First-principles data

- gaseous V(NEtMe)4, name: tetrakis(ethylmethylamido)vanadium: binary-encounter-Bethe (BEB) theory on Hartree-Fock orbitals with an ωB97M-V threshold (remark: not checked against measurements) total electron-impact ionization cross section at 8 eV 0.138 Å², total electron-impact ionization cross section at 10 eV 0.810 Å², total electron-impact ionization cross section at 12 eV 2.04 Å²